Simulation summary

According to DFT-PBE, cubic BaCl2 (+0.75% [001] uniaxial strain) (remark: without LO-TO splitting) has a top zone-centre optical mode of 154 cm⁻¹. According to DFT (LDA), ZrSi3C4 (P3m1) has a calculated band gap of 0.8 eV. At the DFT-PBEsol level, LuRhCo (Imma) shows a net magnetization of 0.2 μ_B/atom. At the DFT-PBEsol level, In2ScAlN4 (I-4) shows a direction-averaged hole mass m_h (harmonic mean) of 3.525 m_e. At the DFT-r2SCAN level, CoAl3 (P4/mmm) (+1.6% equibiaxial strain in (001)) (remark: without LO-TO splitting) shows a top zone-centre optical mode of 320 cm⁻¹. At the HSE06@PBE level, LiBeAs (P4/nmm) shows a calculated band gap of 1.7 eV. At the MACE-MPA-0 (machine-learned potential) level, a free-standing 2D crystal of GeSc2Te4 shows a frequency of the lowest Γ-point optical mode (negative values denote imaginary frequencies) of 32.44 cm⁻¹. At the DFT-PBE level, a sheet of MoSe2 shows a calculated band gap of 1.4 eV. At the DFT-PBE level, SbFeNi2O6 (R3) (-2% equibiaxial strain in (0001)) shows a highest spin magnetic moment among all atomic sites of 1.501 μ_B and an average in-plane normal stress (+ tensile, − compressive) of -6.450 GPa. According to DFT-PBE, ordered Ge0.125Si0.875 (P-43m) (-3.6% equibiaxial strain in (001)) has a volume per atom of 20 Å³ per atom. According to DFT-r2SCAN, a free-standing 2D crystal of ScBiSe2Te (remark: doubtful) has an ionisation energy of 6.6 eV. According to PET-OMat-S (machine-learned potential), HfMoCN (Pm) (+1.5% biaxial strain in the (001) plane) has a volume per atom of 12 Å³ per atom. At the GFN1-xTB (tight binding) level, ordered W0.5Mo0.5Se2 (Pmmn) (-1.5% [001] uniaxial strain) shows a frequency of the lowest Γ-point optical mode (negative values denote imaginary frequencies) of 21.02 cm⁻¹. According to rVV10, a free-standing 2D crystal of GeSb2Se2Te2 (-1.5% uniaxial strain along the shortest lattice vector) has an E_strained − E_unstrained of 1.216 meV atom⁻¹ and a uniaxial stress (tension positive) of -1.204 N/m. At the rVV10 level, HfV4Si3 (I4/mcm) shows an electronic density of states near the Fermi level (within about 0.4 eV) of 0.816 states/eV per atom. At the DFT-PBEsol level, MgCdZn2O4 (Amm2) (-0.8% [010] uniaxial strain) shows a frequency of the lowest Γ-point optical mode (negative values denote imaginary frequencies) of 38.31 cm⁻¹.